Computed values

seligmannite (PbCuAsS$_3$) | r2SCAN+rVV10 | bulk modulus: 36 GPa
orthorhombic Ag1 As1 Hg1 O4 (Cmcm), (100) surface | r²SCAN (remark: perhaps lowered by a distortion) | surface energy σ: 0.40 J/m2
monoclinic As1 Co1 Hf2 (P2$_1$/m) | r²SCAN | largest site-resolved magnetic moment: 0.78 μB | volume magnetization μ$_{0M}$: 0.00 T | absolute value of the spin polarization at E$_F$: 0.00 % | E(lowest non-FM order) − E(FM): -10 meV per magnetic atom
orthorhombic Ba1 Mg1 Zn2 (Pnma), (201) surface | r²SCAN | surface energy σ: 0.62 J/m2
GdCuO2 (R-3m) | Boltzmann equation in the hybrid HSE06 | relative coherence contribution to the lattice thermal conductivity at 300 K (BTE, HSE06): 0.54 % | phonon ⟨Γ/ω⟩ at 300 K (HSE06, BTE): 2.18 %
Sr3Ir2O9 (R-3c) | r²SCAN | bulk modulus: 91 GPa
rhombohedral Au1 Lu1 O2 (R-3m), bands: r2scan, direction: fastest, kelvin: 300, field: 300, length: 50 | Monte Carlo on r2SCAN's valleys | peak electron drift velocity: 1.09 10⁷ cm/s | electric field to reach 90% of the maximum electron drift velocity: 210 kV/cm | threshold field E$_{th}$ for peak electron velocity: 320 kV/cm | percentage fall in electron velocity from its maximum on doubling the field: 21 % | electron drift velocity under an applied field of 300 kV/cm: 1.09 10⁷ cm/s | ensemble-averaged electron energy at a field strength of 300 kV/cm: 0.118 eV
Tl2Te3O7 (P-1) | DD-r2SCANH with spin-orbit coupling | excess of the smallest direct bandgap over the fundamental bandgap at the DD-r2SCANH level: 0.11 eV
Bi2WO6 (Aea2) | r2SCAN+rVV10 | theoretical density: 9.46 g cm⁻³ | energy relative to competing phases: -49 meV/atom | cohesive energy E$_c$: 5.30 eV per atom; vs lab value: Bi2WO6 (Pca21): density = 9.5 g/cm³
monoclinic Bi1 Ca1 O5 Ta1 (P2$_1$/c) | r2SCANh | ΔE$_f$: -2.64 eV per atom
monoclinic Ba1 O5 Zr2 (C2/m), (100) surface | r²SCAN | surface energy σ: 0.98 J/m2
tetragonal Cu2 Sb2 Sr1 (P4/nmm) | r²SCAN | smallest unscreened plasma frequency for any polarisation direction: 2.41 eV | plasma frequency maximized over polarization directions: 5.51 eV | plasma frequency for light polarized along a: 5.51 eV | unscreened plasma frequency along b: 5.51 eV | c-axis plasma energy ħω_p: 2.41 eV | square root of the Fermi-surface average of v_F²: 8.03 10⁵ m/s
rhombohedral C1 Cl2 Ho2 (R-3m), (0001) surface | r2SCAN+rVV10 | surface energy σ: 0.12 J/m2
orthorhombic La1 Pt1 Si2 (Cmcm), (131) surface | r²SCAN | E$_{vac}$ − E$_F$: 3.77 eV
hexagonal Laves phase ReBe$_2$ | r²SCAN | volume: 9.7 Å^3/atom
tetragonal ordered Hf$_{0.8}$Zr$_{0.2}$C (I4/m) | Ziman's formula (on r2SCAN's electron-phonon coupling, with PBEsol's spin-orbit correction) | (1/ρ)(dρ/dT) of the phonon-limited resistivity at 300 K in r2SCAN with any SOC correction: 0.508 % per K
monoclinic lead cobalt tungstate (C2/m) | r2SCAN+U | bulk modulus: 149 GPa
rhombohedral In1 O6 Y3 (R-3) | HSE06 | volume: 14.4 Å^3/atom
hexagonal Hf2 N1 Zn1 (P6$_3$/mmc) | GGA-PBEsol | phonon-limited resistivity along the most conductive direction at 300 K: 32.00 μΩ cm | electrical resistivity anisotropy ratio (max/min): 1.98 | phonon contribution to the electrical resistivity at 77 K (Ziman formula): 7.75 μΩ cm | temperature coefficient of resistivity (TCR) due to electron-phonon scattering at 300 K: 0.358 % per K | Drude transport lifetime τ$_{tr}$ at T = 300 K: 8.3 fs | Drude plasma frequency ω$_p$ from PBEsol: 3.92 eV
tetragonal Ca1 Nb2 Tc3 (P4/mmm) | r²SCAN | bulk modulus: 140 GPa
cubic Co7 V1 (Fm-3m) | r²SCAN | theoretical density: 8.73 g cm⁻³ | energy relative to competing phases: 61 meV/atom | cohesive energy E$_c$: 4.70 eV per atom | DOS at E$_F$: 0.74 per eV per atom
trigonal Sc3 Si1 Te2 (P-3m1) | r²SCAN | total magnetic moment per atom: 0.00 μ_B/atom
rhombohedral Hg1 Rh4 Sc3 (R-3m) | Meep, on r2SCAN | image contrast of the mask's dense lines: 92.2 % | reticle-induced offset in best focus between two pitches: 13.2 nm
TiTaSbO6 (P-1) | r²SCAN | bulk modulus: 120 GPa